TiPd$_{2}$ (space group I4/mmm), Sn$_\text{Pd}$ defect, on 1 of 18 sublattice sites by MS0 => DOS within ~0.4 eV of E$_{F}$ 0.504 states/eV per atom
CaRh$_{2}$Ge$_{2}$ (space group P4/nmm) by SG4 => DOS within ~0.4 eV of E$_{F}$ 0.476 states/eV per atom
MgFeIr2 (space group Fm-3m) by DFT-LDA => DOS within ~0.4 eV of E$_{F}$ 0.620 states/eV per atom, electron spin polarization in an energy window around E$_{F}$ 40.77 %, largest atomic spin magnetic moment 3.118 Bohr magnetons
ZnInAl$_{10}$ (space group C2/m) by DFT (r2SCAN) => DOS within ~0.4 eV of E$_{F}$ 0.322 states/eV per atom, mixing energy relative to ZnAl$_{5}$ and InAl$_{5}$ in the Cmmm structure 11.20 meV per atom
UFeSi (space group Pnma) by hybrid DFT (HSE06) => DOS within ~0.4 eV of E$_{F}$ 0.939 states/eV per atom
Ba$_{2}$LaZrO$_{6}$ (space group C2/m), La$_\text{Ba}^{0}$ defect, 30-atom supercell by DFT (PBEsol) => DOS within ~0.4 eV of E$_{F}$ 0.806 states/eV per atom
Sr$_{3}$ScTi$_{2}$O$_{9}$ (space group P$\bar{3}$m1), F$_\text{O}$ defect (next to 2 Ti), on 1 of 18 sublattice sites by DFT (PBEsol) => DOS within ~0.4 eV of E$_{F}$ 0.295 states/eV per atom
Ni$_{2}$PTe$_{2}$ (space group P6$_{3}$/mmc), Al$_\text{Ni}$ defect, on 1 of 12 sublattice sites by HSE06+D3(BJ) => DOS within ~0.4 eV of E$_{F}$ 0.354 states/eV per atom
La$_{2}$CoCuC (space group P4/mmm), Va$_\text{Co}^{0}$ defect, 30-atom supercell by DFT (r2SCAN) => DOS within ~0.4 eV of E$_{F}$ 0.637 states/eV per atom
YMnAl$_{3}$ (space group Pm$\bar{3}$m) by DFT (r2SCAN) => DOS within ~0.4 eV of E$_{F}$ 0.340 states/eV per atom, VRH shear modulus G 47.28 GPa, aggregate Young's modulus Y (VRH) 121.6 GPa, elastic constant C$_{11}$ 258.1 GPa, elastic constant C$_{12}$ 12.86 GPa, elastic constant C$_{44}$ 21.77 GPa
Ca3MgN (space group Pm-3m), C substituting for N, 1 in 7 by DFT (r2SCAN) => DOS within ~0.4 eV of E$_{F}$ 0.656 states/eV per atom
La$_{2}$CuMn$_{3}$Ge$_{4}$ (space group P$\bar{4}$m2), Ge$_\text{Mn}^{0}$ defect (site 3 of 3), 30-atom supercell by DFT (r2SCAN) => DOS within ~0.4 eV of E$_{F}$ 0.406 states/eV per atom, electron spin polarization in an energy window around E$_{F}$ -29.22 %, net magnetic moment of the simulation cell (spin only) 30.61 Bohr magnetons, largest atomic spin magnetic moment 3.987 Bohr magnetons